{"formula": "gamma-titanium aluminide", "xc": "PBEsol", "V/N [A^3/atom]": 15.8}
{"formula": "lead bromide", "sg": "No. 166", "xc": "r²SCAN+rVV10", "remark": "doubtful", "direction-averaged hole mass m_h (harmonic mean) [m0]": 1.170}